gas-phase reaction Hf(OMe)3(SMe) → Hf(OMe)3 + SMe; a collision-limit estimate on r2SCAN-D4//PBE0-D3(BJ) (remark: not checked against measurements); common logarithm of an upper bound on the high-pressure-limit rate constant in s⁻¹ at 200 °C -20.5; common logarithm of an upper bound on the high-pressure-limit rate constant in s⁻¹ at 300 °C -13.5; common logarithm of an upper bound on the high-pressure-limit rate constant in s⁻¹ at 400 °C -8.7
tetragonal perovskite barium metatitanate, Nb_Ba center; hybrid DFT (HSE06) (remark: the perfect host is probably unstable at 0 K; a further charge may be stable); highest thermodynamically stable charge state 3 e; lowest stable charge state 0.00 e
carbon (C) [Fd-3m], Cr_C center, charge -1, spin 1/2, about D2d symmetry, nucleus: C with 4 C at 1.53 to 1.55 Å, 3.91 Å from the atom with the most spin, mean of 4 alike; DD-PBE0 on HSE06 geometries; ¹³C isotropic hyperfine parameter a_iso 1.19 MHz; dipolar part of the ¹³C hyperfine interaction, (A∥ − A_iso)/2 0.43 MHz; spin-up minus spin-down electron count in the atom's Voronoi cell 0.001 electrons
hydroxylated alpha-phase Al2O3 (0001) with 15.3 × 10¹⁴ bridging OH groups per cm², O atom (in C4FeO4; bonded to C; 2.7 Å above the adsorbate-free surface's top heavy atom; one of 2 alike) of the adsorbed product of the step Fe(CO)5 → Fe(CO)4* + CO, coverage 0.73 × 10¹⁴ cm⁻²; r2SCAN+rVV10 (remark: the product may have lower forms); bonded O–C distance 1.15 Å
3C-carborundum [F-43m], Zn_Si center, 3C polytype, charge +1, spin 3/2, about Td symmetry, nucleus: Si with 4 C at 1.87 to 1.89 Å, 1.87 Å from the atom with the most spin, mean of 12 alike; PBEsol on HSE06 geometries; spin-up minus spin-down electron count in the atom's Voronoi cell 0.012 electrons
amorphous oxide of In and Zn in the atomic ratio 1:2, O atom (neighbours Zn at 1.90 Å (which has 4 O), Zn at 1.98 Å (4 O), Zn at 2.22 Å (4 O), In at 2.32 Å (6 O)), non-defective cell, melt-quench realization 7; DFT (r2SCAN) (remark: not checked against measurements; a learned potential made the glass); initial-state O 1s core-level binding energy shift relative to the O average in the defect-free film 0.42 eV
polar o-ZrO2 co-doped on the cation sublattice with Ga (3.12%) and V (3.12%), 0 GPa, one Zr30GaVO64 quasirandom supercell, lowest of the unconstrained ferroelectric switching paths found, 32 formula units; HSE06 on r2SCAN+rVV10 geometries (remark: not checked against measurements); switching barrier Eb 8.5 meV per formula unit
Mo(110)/w-Al0.67Sc0.33N(0001)/Mo(110) capacitor in short circuit, 8 cation planes thick, ordered alloy with zigzag chains of the rarer cation, bcc Mo strained to fit the film, abrupt single-domain model, with Al in place of the metal of the electrode's first plane at its top interface, polarized toward the top interface; RPBE on r2SCAN+rVV10 geometries (remark: not checked against measurements; an electrode reconstructed); ΔΦBn at the top interface vs. the unmodified interface -0.06 eV
GaN(0001) with 0.75 ML OH and 0.25 ML H2O on the top-layer Ga atoms, band of the O-H stretch of weakly hydrogen-bonded OH bonded to Ga (the higher in wavenumber of 2 such; one mode per cell), in-plane cell area of 1.0 nm²; r2SCAN+rVV10 (remark: not checked against measurements; the slab has an unscreened polarization field); IIR per cell (E ⊥ surface) 5.9 km/mol
first transition state in the aqueous cleavage of the Si-O bond of Si(NH2)3-OSiH3 (a cluster model of silicon oxynitride) by HF2⁻ with NH4⁺, 3 further explicit waters, etchant at 1 mol/L, its parts already together, associative path; at this point: Si-F forms; B3LYP-D4/C-PCM; Si–O distance to the leaving group 1.649 Å; absolute value of the imaginary frequency 93 cm^-1; bond-forming Si–F distance 2.462 Å; angle between the incoming and leaving groups at the reaction center 176 deg
5-atom Mn cluster on the clean TiSi2 (C54) (001) surface, no reaction with the surface; r2SCAN+rVV10 (remark: this method missed its lab check; rests on an intact structure that is metastable against reacting with the surface; the thin slab distorts; the surface is metastable, as it has a lower form); flat-lying to heaped or upright conversion energy 0.39 eV
a single Nb adatom on Ta(100); DFT-PBEsol (remark: the same calculation in r2SCAN+rVV10 missed its lab check on metal adatoms); Ead, free-atom reference (negative for exothermic adsorption) -7.111 eV